Computed values

Formula & Symmetry & System & Functional & Remark & Result \\
\hline
(2×1) Si(001) with H termination everywhere else & - & band of the Ge-Cl stretch of Cl bonded to Ge (one mode per cell) at the reacting site after the step SiH2Cl2(g) → SiH2Cl* + Cl* (at neighbouring atoms of two dimers in one row (bare Ge and bare Ge)), simulation cell of 2.4 nm² & rev-vdW-DF2 & not checked against measurements; the product may have lower forms & absolute IR intensity A per cell (E-field perpendicular to the surface) 11 km/mol \\
a Si dangling bond (backed by two O and one Si) near the interface of SiO2 on Si0.75Ge0.25(110) strained to Si & - & 1.4 Å into the amorphous SiO2 from interface 1, total charge -1, reaction: Si-H + H in a bond of the channel → bare Si + H2 & HISS & one path at one site in one model; the bonds that change differ from those named; the same calculation in HSE06 missed its lab check & forward energy barrier 2.42 eV \\
CaIn2 & P63/mmc & r2SCAN structure & LAK + Boltzmann transport with a constant mean free path & not checked against measurements & transverse orbital magnetoresistance Δρ/ρ at Bλ = 100 T nm (averaged over three axes) 1.6 %; transverse orbital magnetoresistance Δρ/ρ at Bλ = 1000 T nm (averaged over three axes) 95 %; orbital Δρ$_∥$/ρ$_0$ averaged over three axes at Bℓ = 100 T·nm 0.23 %; orbital Δρ$_∥$/ρ$_0$ averaged over three axes at Bℓ = 1000 T·nm 4.7 % \\
t-phase ZrO$_2$ (P42/nmc) with 6.25% Y (cation-site basis) and 1.56% compensating O vacancies (O-site basis) & - & epitaxially strained to the (111) plane of the polar phase at +1% biaxial strain, in its own lowest-energy orientation, single Zr$_{30}$Y$_2$O$_{63}$ SQS & r²SCAN+rVV10 & not checked against measurements & average high-frequency dielectric constant ε$_∞$ 5.00 \\
Cd-substituted polar orthorhombic HfO$_2$ with Cd on 9.38% of cation sites and 4.69% of the O sites vacant to compensate it & - & no applied stress, one SQS realization with cell contents Hf$_{29}$Cd$_3$O$_{61}$ & DFT-LDA & - & mean static k value at fixed strain 22.3; ε$_{11}$^S (static, a = long axis) 20.0; static dielectric constant along b at fixed strain 23.1; ε$_c$ at fixed strain (static, polar axis) 23.7 \\
3C-carborundum & - & Bi atom occupying a Si lattice site, charge state +1 & GGA-PBEsol & from a small supercell, whose images affect the defect strongly & Bi–C distance to the 4 nearest C neighbors 2.14 Å; k$_{stretch}$(Bi–C) for the 4 nearest C atoms 13.0 eV/Å² \\
bare W(110) slab & - & C atom (bonded to 2 H and 2 C) of intact adsorbed EtCOOH, at a coverage of 0.88/nm² & PBEsol ΔSCF on r²SCAN+rVV10 geometries & not checked against measurements & core-level C 1s binding-energy shift (relative to C bonded to 2 H and 2 C in gaseous EtCOOH, after adding the adsorbate-free surface's work function) -1.51 eV \\
LaSn & Cmcm & r²SCAN geometry, c < a < b setting & r²SCAN + spin-orbit coupling + Boltzmann transport with a constant mean free path & not checked against measurements & transverse orbital magnetoresistance Δρ/ρ at Bλ = 100 T nm (averaged over three axes) 1.2 %; transverse orbital magnetoresistance Δρ/ρ at Bλ = 1000 T nm (averaged over three axes) 38 %; orbital Δρ$_∥$/ρ$_0$ averaged over three axes at Bℓ = 100 T·nm 0.55 %; orbital Δρ$_∥$/ρ$_0$ averaged over three axes at Bℓ = 1000 T·nm 21 % \\
RhSi & P213 & Rh-Si divacancy & GGA-PBEsol & the same calculation in r2SCAN missed its lab check on diffusion in compounds; a lower path may exist & migration energy 1.30 eV; diffusion activation energy Q, E$_f$ + E$_m$, stoichiometric composition at 300 °C 3.75 eV; migration barrier E$_m$ (reference: lowest metastable intermediate on the minimum-energy path) 1.30 eV \\
substrate-free HfO$_2$ film 6 cation layers thick, cut parallel to the ($\bar{1}$11) plane of the monoclinic P21/c crystal & - & 2×1 lateral cell, bare surfaces & r²SCAN on r²SCAN+rVV10 geometries & not checked against measurements & specific surface energy (mean of both faces) 1.3 J/m²; ΔE vs. bulk monoclinic (P21/c) 285.8 meV per cation; vacuum-level difference ΔE$_{vac}$ between the two sides (absolute value) 0.00 eV \\
reaction Rh(acac)2* → Rh(acac)* + acac* on Al/Rh-terminated RhAl(110) & - & acac: acetylacetonate & rev-vdW-DF2 & this method puts whole depositions too far uphill & ΔE of reaction with adsorbates at infinite separation -0.44 eV \\
aluminium (Al) & Fm$\bar{3}$m & Ti_Al-H_i pair, 108-atom host supercell & r2SCAN meta-GGA & not checked against measurements; only an order of magnitude, with no vibrational entropy & log10 of the equilibrium association constant K = [XY]/([X][Y]) in dilute solution at 100 °C (pair and free-solute concentrations per host atom) 5.0; log10 of the equilibrium association constant K = [XY]/([X][Y]) in dilute solution at 400 °C (pair and free-solute concentrations per host atom) 3.2 \\
β-gallium sesquioxide & - & Fe diffusing interstitially, path: the lowest for long-range travel along one line, charge +3 & r2SCAN meta-GGA & a rival form or path lies close; the supercell may bias an open shell's anisotropy; not checked against measurements & slope of migration energy vs. tensile biaxial strain in the (001) plane -28 meV/%; strain derivative of the migration barrier for uniaxial stress along [100] (tensile strain positive) 1 meV/% \\
amorphous 2:3:1 indium-gallium-zinc oxide & - & O atom (neighbours Ga at 1.86 Å (which has 4 O), Zn at 1.93 Å (4 O), In at 2.11 Å (4 O); 2.98 Å from the defect) at an O vacancy (charge +1; the missing O was bonded to 1 In and 2 Ga; nearest metals Ga at 1.8 Å, In at 1.9 Å, Ga at 2.8 Å, Ga at 3.2 Å and Ga at 3.6 Å) & r2SCAN meta-GGA & a learned potential made the glass; this form is never the stable one in HSE06 & integrated s spin density within the atom's PAW sphere 0.006 electrons; p component of the local spin magnetization in the PAW sphere 0.061 electrons \\
the gas-phase dissociation Hf(SH)3⁺ → Hf(SH)2⁺ + SH & - & - & ωB97M-V//ωB97X-D3(BJ) & not checked against measurements & 0 K dissociation energy 4.04 eV \\
electron-impact dissociative attachment of InBr$_3$(C$_2$H$_4$) gas forming InBr$_2$(C$_2$H$_4$) and Br⁻ & - & - & CCSD(T)//ωB97X-D3(BJ) & not checked against measurements & minimum energy thermochemically required for the reaction at 0 K 0.07 eV \\
OH-terminated amorphous TiO$_2$ (4.1 OH nm⁻²) & - & pyridine adsorbed, supercell area of 1.46 nm² & transition-state theory on HSE06-D3(BJ)//r²SCAN+rVV10 & not checked against measurements; one patch of a glass that a learned potential made & activation energy of non-dissociative desorption at 250 °C (Arrhenius) 1.30 eV; log10 of the rate coefficient for molecular desorption in s⁻¹ at 150 °C 1.6; log10 of the rate coefficient for molecular desorption in s⁻¹ at 250 °C 4.6; log10 of the rate coefficient for molecular desorption in s⁻¹ at 350 °C 6.6; log10 of the rate coefficient for molecular desorption in s⁻¹ at 450 °C 8.0 \\
the gas-phase reaction SiH3(StBu) → SiH3(SH) + Me2C=CH2 & - & - & r²SCAN-D4//PBE0-D3(BJ) & not checked against measurements & one-step enthalpic barrier at 298 K 188.6 kJ/mol \\
gas-phase dissociative ionization e⁻ + Ru(EtCp)Me → Ru(EtCp)⁺ + CH3 + 2 e⁻ & - & - & PBE0-D3(BJ)//ωB97X-D3(BJ) & not checked against measurements & minimum energy thermochemically required for the reaction at 0 K 8.44 eV \\
the reaction SiF2* → SiF* + F* on Si-terminated Mo5Si3(110) & - & - & optB88-vdW//rev-vdW-DF2 & the same calculation in rev-vdW-DF2 missed its lab check & energy barrier for the surface reaction from the adsorbed initial state 0.95 eV; transition-state energy relative to the gas-phase reactant -1.25 eV \\
low-density a-InGaZnO$_4$ (ρ = 5.53 g/cm³) & - & O atom (bonded to 2 Ga and 1 Zn; 3.20 Å from the defect) at an O vacancy holding one H (charge -1; as H on metal; the missing O was bonded to 4 In; nearest metals In at 1.9 Å, In at 2.0 Å, In at 2.5 Å, In at 2.7 Å and Ga at 3.6 Å) & r2SCAN meta-GGA & such values missed their lab check; a learned potential made the glass; metals trap two of the electrons, and in HSE06 such forms are almost never as stable as charge +1; includes a lasting rearrangement of the glass & ¹⁷O quadrupolar coupling constant C_Q 4.79 MHz; EFG asymmetry parameter η 0.55 \\
amorphous 2:2:1 indium-gallium-zinc oxide & - & O atom (bonded to 2 In and 1 Ga at 1.86 to 2.20 Å), pristine, quenched model 7 & HSE06 on r²SCAN geometries & such values missed their lab check; a learned potential made the glass & ¹⁷O quadrupolar coupling constant C_Q 5.30 MHz \\
substrate-free ZrO$_2$ film 8 cation layers thick, cut parallel to the ($\bar{1}$01) plane of the monoclinic P21/c crystal & - & 3 O replaced by NH on each surface per 35 Å² cell & one-shot HSE06 on r²SCAN+rVV10 orbitals and geometries & this method missed its lab check; sensitive to the arrangement of H; the k-mesh can miss a band edge & ionization energy from the bulk VBM averaged over both surfaces 6.20 eV \\
LuCuAs$_2$ & P4/nmm & relaxed using the r2SCAN functional & r2SCAN meta-GGA & - & ρ₀λ product along a (constant mean free path approximation) 13.6 ×10⁻¹⁶ Ω m²; (ρ₀λ)_c, constant mean free path 232 ×10⁻¹⁶ Ω m²; resistivity-mean free path product ρλ in the constant-λ approximation (from the orientationally averaged conductivity) 19.8 ×10⁻¹⁶ Ω m² \\